Computed values

Formula, Symmetry, System, Theory, Remark, Result
AgCd2AlTe4, No. 121, (001) in-plane biaxial strain of +3%, DFT (PBEsol), -, E(ε) − E(0) 7.339 meV atom⁻¹; half-trace of the in-plane stress tensor (compression negative) 1.199 GPa
Cs3Bi2Br9 perovskite, -, (0001) in-plane biaxial strain of -3%, PET-OMat-S (machine-learned potential), -, E(ε) − E(0) 4.113 meV atom⁻¹; half-trace of the in-plane stress tensor (compression negative) -0.561 GPa
Al2PAs, No. 160, "(0001)-plane biaxial strain: +2.25%, cell clamped out of plane", DFT (LDA), -, E(ε) − E(0) 12.79 meV atom⁻¹; half-trace of the in-plane stress tensor (compression negative) 4.050 GPa
InCdGaF6, No. 149, (0001) in-plane biaxial strain of +1.2%, DFT (r2SCAN), -, E(ε) − E(0) 1.334 meV atom⁻¹; half-trace of the in-plane stress tensor (compression negative) 1.051 GPa
Cu2CdSnSe3Te, No. 8, (010) in-plane biaxial strain of -0.5%, DFT (r2SCAN), -, E(ε) − E(0) 0.394 meV atom⁻¹; half-trace of the in-plane stress tensor (compression negative) -0.474 GPa
RbKCaSnO4, P2/m, -1.5% biaxial strain in the (001) plane, r2SCAN+rVV10+SOC, -, E(ε) − E(0) 4.694 meV atom⁻¹; half-trace of the in-plane stress tensor (compression negative) -3.397 GPa
Cd3Zn3S2Te4, No. 156, +1.12% [1-100]/[0001] shear strain, Stillinger-Weber (force field), -, E(ε) − E(0) 0.254 meV atom⁻¹; shear stress τ 0.263 GPa
Zr2Te3SeCl4, No. 8, +4.5% [100]/[010] shear strain, DFT (PBEsol), doubtful: it relaxed to a cell whose proportions differ from the given one's by over 8%, E(ε) − E(0) 4.301 meV atom⁻¹; shear stress τ 1.095 GPa